[HSE06] wurtzite Zn0.67Mg0.33O with Sr on 8.33% of the cation sites, stress-free, one quasi-random Zn28Mg16Sr4O48 cell (remark: not checked against measurements): lattice constant a = 3.318 Å, lattice constant c = 5.230 Å
[HSE06 on r²SCAN+rVV10 geometries] Ga-doped layered hexagonal Al0.75Sc0.25N (8.33% of cation sites, layers held flat), stress-free, one quasi-random Al32Sc12Ga4N48 cell (remark: not checked against measurements): valence-band maximum relative to that of the wurtzite phase, aligned at the anions = 1.28 eV, lowest unoccupied level relative to that of the wurtzite phase, aligned at the anions = -0.40 eV
[HSE06] monoclinic Hf0.5Zr0.5O2, space group P21/c, with Lu on 6.25% and Ta on 6.25% of cation sites, stress-free, one quasi-random Hf14Zr14Lu2Ta2O64 cell (remark: not checked against measurements): computed E_gap (counting any defect levels) = 5.17 eV
[transition-state theory on rev-vdW-DF2//r²SCAN+rVV10] bare W(110) surface, reaction [C4H7O]* + Mo(NtBu)2(NMe2)2 → NMe2* + [C4H7O]Mo(NtBu)2(NMe2)* (Mo(NtBu)2(NMe2)2 = bis(tert-butylimido)bis(dimethylamido)molybdenum) at a full inhibitor layer of butanal (bound by butanal → C4H7O* + ½ H2; 4.0 per nm²), 1.48 nm² cell, gas at 10 Pa (remark: not checked against measurements; a higher saddle may lie on the way; the top may be a constrained point on the way into the layer; with estimated vibrations): Arrhenius activation energy referenced to the adsorbed state at 250 °C = 3.75 eV, log10 of the rate constant from the adsorbed state in s⁻¹ at 250 °C = -26.9, log10 kr (reverse reaction, kr in s⁻¹) at 250 °C = -1.8, log10 of the forward turnover frequency in s⁻¹ at 250 °C, neglecting the reverse reaction = -38.2
[r²SCAN] cubic Dy2O3, N_O: N–O nearest-neighbour bond length for charge +3 = 1.28 Å, Δr(N) from the lattice site, q = +3 = 1.07 Å
[ωB97M-V/SMD//B3LYP-D4 with no outer waters] dication [Cu(NH2OH)(H2O)5]²⁺ in water, octahedral, doublet, ligand bound by 1 amine N, protonated at O on N; ligand, in any protonation state: hydroxylamine: partial charge on Cu from IAO population analysis = 1.43 e, NH2OH ligand charge (IAO) = 0.12 e, mean IAO fragment charge per aquo ligand = 0.09 e, partial charge on the most positive H atom from intrinsic atomic orbital analysis = 0.443 e, atomic spin population of copper = 0.77
[ωB97M-V//ωB97X-D3(BJ)] gas-phase dissociative electron attachment e⁻ + Zr(CH2Ph)Cl3 → Zr(CH2Ph)Cl2 + Cl⁻ (remark: not checked against measurements): thermodynamic threshold energy at 0 K = 1.18 eV
[ωB97X-D3(BJ)] gas-phase ligand exchange Ru(CH3)Cp(CO)2 + Si2H6 → RuHCp(CO)2 + CH3SiH2SiH3: reaction entropy ΔSr (298 K, 1 bar) = 19.8 J/(mol K), ZPE contribution to the enthalpy of reaction = 1.1 kJ/mol